Calculated properties

crystal	case	functional	remark	result
(101)-oriented alpha-cristobalite SiO2 with 4.9 Q3 Si-OH surface sites per nm²	band of the bend of OH bonded to Si (mixed with the Si-O stretch of OH bonded to Si; motion of the slab's own bonds; 2 modes per cell) at the reacting site before the step O-H* + HfCp2Me2 → O-Hf(C5H5)2Me* + CH4, supercell cross-section 1.6 nm²	rev-vdW-DF2	not checked against measurements	infrared intensity I_⊥ (per cell, field perpendicular to the surface plane) 27 km/mol
otherwise clean Si(001) (2 × 1), top layer Ge	band of the twist of SiH2 bonded to two Ge (one mode per cell) at the reacting site before the step SiH2* → SiH* + H* (bridging neighbouring atoms of two dimers in one row (Ge and Ge)), supercell cross-section 2.4 nm²	rev-vdW-DF2	not checked against measurements	infrared intensity I_⊥ (per cell, field perpendicular to the surface plane) 0.0 km/mol
β-Si3N4(0001) (NH2: 6.0 nm⁻², NH: 6.0 nm⁻²)	band of the N-H stretch of hydrogen-bonded NH bonded to two Si (one mode per cell) at the reacting site after the step N-H* + B2H6 → N-B2H5* + H2, supercell cross-section 1.5 nm²	DFT-PBEsol	not checked against measurements; the product may have lower forms; rough, from few k-points	I_IR per cell (in-plane, x + y) 430 km/mol